Computed values

Compound; Method; Remark; Result
a single Cu adatom at a B step (with a triangular microfacet), with Ta in every second site of its edge, of Cu(111); transition-state theory on PBEsol with r2SCAN+rVV10's prefactor; "the same calculation in r2SCAN+rVV10 missed its lab check on barriers; the adatom is metastable, as it's lower once it enters or rearranges the surface; the added element's arrangement is assumed; the prefactor is assumed, and may be tenfold off"; "per-path rate constant for interlayer exchange down the step at 25 °C 2.8e+10 s⁻¹; per-path rate constant for interlayer exchange down the step at 100 °C 6.6e+10 s⁻¹"
single Rh adatom at an A-type step on Rh(111) with Ge in every other edge site; transition-state theory on RPBE with PBEsol's prefactor; "the same calculation in r2SCAN+rVV10 missed its lab check on barriers; the adatom is metastable, as it's lower once it enters or rearranges the surface; the added element's arrangement is assumed; the prefactor is assumed, and may be tenfold off; only a scale, as the barrier is under 3 kT"; "per-path rate constant for interlayer exchange down the step at 25 °C 1.8e+11 s⁻¹; per-path rate constant for interlayer exchange down the step at 100 °C 2.9e+11 s⁻¹; per-path rate constant for interlayer exchange down the step at 250 °C 4.9e+11 s⁻¹; per-path rate constant for interlayer exchange down the step at 400 °C 6.6e+11 s⁻¹"